* gaseous Mn(iPr-amd)2, name: bis(N,N'-diisopropylacetamidinato)manganese: ωB97M-V//ωB97X-D3(BJ) (remark: the ion is at best metastable) manganese 4s content of the orbital containing the added electron in the relaxed negative ion 49 %, nitrogen 2p content of the orbital containing the added electron in the relaxed negative ion 8 %, proportion of the additional electron's orbital in the relaxed negative ion not described by the free atoms' occupied shells 35 %, rms radius of the anion orbital holding the extra electron after geometry relaxation 2.5 Å